Simulation summary

cesium hexachloroselenate (Cs2SeCl6) (Fm-3m), neutral cesium interstitial (Cs_i), 36-atom cell | r2SCAN meta-GGA | greatest distance moved by any host atom: 2.042 Å
CsNa2Bi (Pmmn), neutral vacant bismuth site (Va_Bi), 32-atom cell | DFT (PBEsol) | N(E) within ~0.4 eV of E_F: 0.229 states/eV per atom